DFT results

As measured, GeO2 (P3121) has a density of 4.228 g/cm³ (α-quartz type, 298 K) and a cohesive energy of 4.9094 eV per atom (hexagonal, 0 K).
Task: estimate the r²SCAN result for quartz-type GeO₂.
Answer: ρ 4.25 g/cc, decomposition energy ΔEd (compound minus competing phases) 58 meV per atom and crystal binding energy relative to isolated atoms 4.95 eV atom⁻¹

Task: estimate the r²SCAN result for a MnCu₇(211) slab (Fm3̄m).
Answer: E_surf 1.70 J m⁻²

Q: What does r²SCAN give for ZrCr₂ (Cmcm)?
A: The shear modulus G is 47 GPa and the Young's modulus is 118 GPa.

Experiment gives CsK2Sb (Fm-3m) a band gap of 1.0 eV (cubic, AlCu2Mn type, p-type).
Task: estimate the GW (G0W0 from r²SCAN) result for cubic CsK₂Sb (start: r²SCAN).
Answer: calculated E_gap 2.23 eV